Calculated properties

* (CH3)2NNH2 adsorbed on Ru(0001) precovered with 1.3 dmbd per nm², 1.59 nm² cell, dmbd: 2,3-dimethylbutadiene: rev-vdW-DF2 adsorbate net charge from Bader charge analysis 0.13 e, work function shift upon adsorption -0.69 eV, upper end of the adsorbate's harmonic vibrational spectrum 3339 cm^-1
* CCHCHCHCHCC adsorbed on Mo(110): rev-vdW-DF2 adsorbate net charge from Bader charge analysis -2.52 e, work function shift on adsorption at 1 adsorbate per 1.12 nm² -0.39 eV, upper end of the adsorbate's harmonic vibrational spectrum 3051 cm^-1